Simulation summary

## MgVO2 [R-3m]
r²SCAN+U results
formation energy: -2.59 eV/atom

## Ba2Tm2Zn8O13 [Cm]
HSE results
formation energy: -2.13 eV/atom

## YScSe3 [Pnma]
r²SCAN+rVV10 results
formation energy: -2.08 eV/atom

## LiBi3O6 [R3]
r²SCANh results
formation energy: -1.23 eV/atom

## La2Pd3Cu2 [Cmcm]
r²SCAN results
formation energy: -0.58 eV/atom

## HfS2 [P-3m1]
r²SCAN results
formation energy: -1.80 eV/atom

## Pr4InGe3 [Pmm2]
r²SCAN results
formation energy: -0.85 eV/atom

## Ti2V(PO4)3 [R-3c]
r²SCAN+U results
formation energy: -2.77 eV/atom